crystal	case	functional	remark	initial-state Zn 1s binding-energy shift (relative to its element's mean in the defect-free film) [eV]	initial-state Zn 1s binding-energy shift (relative to the same atom without the defect) [eV]
underdense amorphous InGaZnO4 of density 4.75 g/cm³	Zn atom (bonded to 4 O; 2.44 Å from the defect) at interstitial H (charge -1; as a hydroxyl; nearest metals Zn at 2.4 Å, In at 2.5 Å, Zn at 2.5 Å, Zn at 2.9 Å and Ga at 3.1 Å)	r²SCAN	not checked against measurements; a learned potential made the glass; metals trap two of the electrons, and in HSE06 such forms are almost never as stable as charge +1; without the cell's charged background, about 0.2 eV higher per unit of positive charge; with the core hole its sign may differ	-0.01	0.34